| Crystal | System | Functional | Remark | Solute segregation energy, referenced to a substitutional site in bulk Ir (negative values favour segregation) [eV] |
|---|---|---|---|---|
| germanium at the Σ5 (310)[001] symmetric tilt grain boundary in fcc iridium | solute on the roomiest Ir site, 0.94 nm² of boundary per solute atom | r2SCAN meta-GGA | this method missed its lab check | -0.58 |